Sn2Ge5Se3Te4 [P1], neutral Sn vacancy (next to 2 Se and 4 Te), 28-atom cell, from the pure elements; mBEEF (remark: doubtful: it includes the strain energy of another functional's geometry); defect formation energy 0.74 eV
L21 ZrCo2Al, lead substituting for aluminum (Pb_Al), 1 in 8; DFT-PBEsol; electronic DOS in a window of about ±0.4 eV centered on the Fermi energy 0.580 states/eV per atom; spin polarization near the Fermi level 31.58 %; net spin magnetization integrated over the cell 8.898 Bohr magnetons; maximum atom-resolved spin moment 0.712 Bohr magnetons
tetragonal Ag4 Cu3 [I4mm], neutral oxygen interstitial (O_i), 35-atom cell, Ag-rich; DFT (r2SCAN); defect formation energy -0.58 eV
monoclinic Ge1 Mo2 Si3 Ta4 Zr2 [C2]; DFT-PBEsol; calculated bandgap 0.00 eV
triclinic Hg4 S1 Se1 Te6 Zn4 [P1]; N12; cell volume per atom 29.7 Å3/atom
rhombohedral Cl6 Na1 Tl2 Y1(10-10) surface [R-3], 8.7 Å film; hybrid DFT (HSE06); mean nearest-neighbour (NN) spacing 2.680 Å; slab thickness d between the centres of the outermost atoms 8.991 Å; minimum distance between any two atoms 2.484 Å
low-pressure Mg3BN3, tantalum substituting for magnesium (Ta_Mg) (3-fold site), 1 in 24; BEEF-vdW (remark: doubtful: it includes the strain energy of another functional's geometry); ΔE_sub 2.98 eV
tetragonal Hf1 N4 Ti1 Zr2 [P4mm], tungsten substituting for zirconium (W_Zr) (site 1 of 2), 1 in 8; DFT-PBEsol; electronic DOS in a window of about ±0.4 eV centered on the Fermi energy 0.363 states/eV per atom
rhombohedral Ga2 Rh3 S2 [R-3m]; hybrid DFT (HSE06); cell volume per atom 15.8 Å3/atom
monoclinic As1 Se2 [C2/m], 2D slab, 2 layers; r2SCAN+D3(BJ); calculated bandgap 0.92 eV
hexagonal Ga3 Mn1 Y2(10-10) surface [P63/mmc], 4.8 Å film; PBEsol+DMFT; maximum PM-phase persistent d-shell moment 3.379 Bohr magnetons; largest instantaneous d-shell magnetic moment 3.560 Bohr magnetons
rhombohedral Cu2 Ni1 Ru1 [R3m]; DFT-PBEsol; elastic stiffness coefficient c13 127.8 GPa; elastic stiffness coefficient c33 359.8 GPa; elastic stiffness coefficient c44 78.05 GPa; ν (Hill average) 0.319; speed of sound (longitudinal, polycrystalline) 5.751 km s⁻¹; polycrystalline shear wave velocity 2.963 km s⁻¹
orthorhombic Ca2 Ge1 S4 [Fddd]; PET-OMat-S (machine-learned potential); heat of formation -1.36 eV atom⁻¹
hexagonal Al5 Ba5 P1 [P-6m2]; BEEF-vdW; electronic DOS in a window of about ±0.4 eV centered on the Fermi energy 0.422 states/eV per atom
monoclinic Ca5 S4 Se1(0 1 0) surface [C2/m], 4.0 Å film; PBEsol+D3 (remark: doubtful: it includes the strain energy of another functional's geometry); surface energy per unit area 1.01 J/m2
TiSn3S8 [P2/m], sheet, 1 layer; DFT (LDA) (remark: doubtful: it includes the strain energy of another functional's geometry); heat of formation -0.68 eV atom⁻¹